First-principles data

r²SCAN gives an O atom (bonded to 2 Ga; 2.30 Å from the defect) at an O vacancy holding two H (charge +2; as one H on metal and a hydroxyl; the missing O was bonded to 2 In and 2 Zn; nearest metals In at 1.9 Å, In at 2.1 Å, Zn at 2.4 Å, Zn at 3.1 Å and Ga at 3.6 Å) in low-density a-InGaZnO4 model with ρ = 5.53 g·cm⁻³ (remark: not checked against measurements; a learned potential made the glass; without the cell's charged background, about 0.2 eV higher per unit of positive charge; with the core hole its sign may differ) an initial-state ΔBE(O 1s) vs. the O mean in the defect-free film of -0.65 eV and an initial-state oxygen 1s core-electron binding energy minus that of the same atom without the defect of 0.29 eV.